According to r2SCAN, Ni5AuZn6 in Cmmm, #65 has an average Bader volume of Ni of 12.2 Å^3, an average Bader volume of Au of 18.6 Å^3 and an average Bader volume of Zn of 11.2 Å^3.
According to r2SCAN, Fe2CoAl in P4mm, #99 has an average Bader volume of Fe of 12.8 Å^3, an average Bader volume of Co of 14.8 Å^3 and an average Bader volume of Al of 6.8 Å^3.
At the r2SCAN level, ScRuP in Pnma, #62 shows an average Bader volume of Sc of 10.2 Å^3, an average Bader volume of Ru of 17.9 Å^3 and an average Bader volume of P of 17.0 Å^3.
According to r2SCAN, D024 ZrPt3 in P63/mmc has an average Bader volume of Zr of 11.5 Å^3 and an average Bader volume of Pt of 17.9 Å^3.
According to r2SCAN, TiCoIrGa in F-43m, #216 has an average Bader volume of Ti of 8.9 Å^3, an average Bader volume of Co of 12.5 Å^3, an average Bader volume of Ir of 20.9 Å^3 and an average Bader volume of Ga of 11.7 Å^3.
At the r2SCAN level, Mg3Ag2Au in P-3m1 shows an average Bader volume of Mg of 6.0 Å^3, an average Bader volume of Ag of 27.6 Å^3 and an average Bader volume of Au of 33.3 Å^3.
At the r2SCAN level, Sr3ZnTa2O9 in P-3m1, #164 shows an average Bader volume of Sr of 16.4 Å^3, an average Bader volume of Zn of 8.1 Å^3, an average Bader volume of Ta of 8.7 Å^3 and an average Bader volume of O of 13.3 Å^3.
According to r2SCAN, SrPd2AsP in I4mm, #107 has an average Bader volume of Sr of 17.4 Å^3, an average Bader volume of Pd of 18.6 Å^3, an average Bader volume of As of 20.8 Å^3 and an average Bader volume of P of 18.3 Å^3.
At the r2SCAN level, La4Cu2Sn5 in C2/m, #12 shows an average Bader volume of La of 25.3 Å^3, an average Bader volume of Cu of 16.9 Å^3 and an average Bader volume of Sn of 32.4 Å^3.
According to r2SCAN+U, CeU2O7 in C2/m, #12 has an average Bader volume of Ce of 14.9 Å^3, an average Bader volume of U of 14.9 Å^3 and an average Bader volume of O of 12.8 Å^3.
According to r2SCAN, Y2Rh3Al5 in Cmc21, #36 has an average Bader volume of Y of 14.8 Å^3, an average Bader volume of Rh of 31.3 Å^3 and an average Bader volume of Al of 10.7 Å^3.
At the r2SCAN level, La8RuIr2Pt in P2/m shows an average Bader volume of La of 31.0 Å^3, an average Bader volume of Ru of 36.8 Å^3, an average Bader volume of Ir of 39.4 Å^3 and an average Bader volume of Pt of 40.7 Å^3.
At the r2SCAN level, Ba9PdPt3 in P21/m, #11 shows an average Bader volume of Ba of 43.6 Å^3, an average Bader volume of Pd of 48.7 Å^3 and an average Bader volume of Pt of 47.7 Å^3.
According to r2SCAN, Na2ZnCl2F2 in C2/m, #12 has an average Bader volume of Na of 9.0 Å^3, an average Bader volume of Zn of 9.7 Å^3, an average Bader volume of Cl of 30.6 Å^3 and an average Bader volume of F of 15.3 Å^3.
At the r2SCAN level, ThVO4F in C2/m, #12 shows an average Bader volume of Th of 17.1 Å^3, an average Bader volume of V of 7.7 Å^3, an average Bader volume of O of 16.9 Å^3 and an average Bader volume of F of 16.2 Å^3.
According to r2SCAN, Y3Ni2Sn2 in Immm, #71 has an average Bader volume of Y of 17.3 Å^3, an average Bader volume of Ni of 20.7 Å^3 and an average Bader volume of Sn of 35.2 Å^3.
At the r2SCAN level, SrAg2SnSi in I4mm, #107 shows an average Bader volume of Sr of 19.5 Å^3, an average Bader volume of Ag of 22.3 Å^3, an average Bader volume of Sn of 28.2 Å^3 and an average Bader volume of Si of 21.7 Å^3.
At the r2SCAN level, Ti5Zn2Sn in I4/mmm, #139 shows an average Bader volume of Ti of 13.6 Å^3, an average Bader volume of Zn of 19.1 Å^3 and an average Bader volume of Sn of 27.9 Å^3.
According to r2SCAN+rVV10, RbAgIBr6 in Imm2, #44 has an average Bader volume of Rb of 27.2 Å^3, an average Bader volume of Ag of 24.7 Å^3, an average Bader volume of I of 33.2 Å^3 and an average Bader volume of Br of 37.6 Å^3.
At the r2SCAN+U level, Li4BaCu3F12 in Im-3, #204 shows an average Bader volume of Li of 2.9 Å^3, an average Bader volume of Ba of 20.0 Å^3, an average Bader volume of Cu of 10.0 Å^3 and an average Bader volume of F of 12.6 Å^3.
According to r2SCAN, Sc5Co5Ga in Cmcm, #63 has an average Bader volume of Sc of 11.9 Å^3, an average Bader volume of Co of 20.6 Å^3 and an average Bader volume of Ga of 18.5 Å^3.
According to r2SCAN, Cu3Pd3S8 in R-3m, #166 has an average Bader volume of Cu of 12.5 Å^3, an average Bader volume of Pd of 13.9 Å^3 and an average Bader volume of S of 20.3 Å^3.
According to r2SCAN, NbFeRhZn in F-43m, #216 has an average Bader volume of Nb of 13.4 Å^3, an average Bader volume of Fe of 12.9 Å^3, an average Bader volume of Rh of 18.0 Å^3 and an average Bader volume of Zn of 12.1 Å^3.
At the r2SCAN level, Mg5Cu4Zn in P4/mmm, #123 shows an average Bader volume of Mg of 5.9 Å^3, an average Bader volume of Cu of 24.9 Å^3 and an average Bader volume of Zn of 26.6 Å^3.